Compound & Space group & Case & Method & Remark & a$_{iso}$(¹¹B) [MHz] & Dipolar hyperfine coupling T of ¹¹B (A∥ = a$_{iso}$ + 2T) [MHz] \\
\hline
h-boron nitride & P6$_3$/mmc, no. 194 & C–Si complex (C$_\text{B}$–Si$_\text{B}$), at the measured lattice, charge +1, spin 1/2, about C1 symmetry, nucleus: B with 3 N at 1.43 to 1.46 Å, 2.64 Å from the atom with the most spin & r²SCAN on HSE06 geometries & in a test radical the isotropic part was over 25% off the all-electron value & -1.58 & -0.69 \\